| compound | space group | system | method | result |
|---|---|---|---|---|
| B1 GeC | - | - | PET-MAD-S 1.6 (machine-learned potential) | atomic volume 10.2 Å³ per atom |
| double perovskite NbLuBa2O6 | - | - | HISS+SOC | computed E_g^dir 5.364 eV |
| cubic Ni2Mo | #227 | - | DFT (r2SCAN) | ρ_calc 9.892 g cm⁻³; mean nearest-neighbour (NN) spacing 2.465 Å; length of lattice vector a 6.592 Å; mean distance d_avg of the 16 nearest atoms from the Mo site 2.763 Å |
| orthorhombic Al2Ga3AsSb4 | #44 | +0.75% uniaxial strain along [010] | GW (G₀W₀@HSE06) | computed E_g^dir 1.169 eV |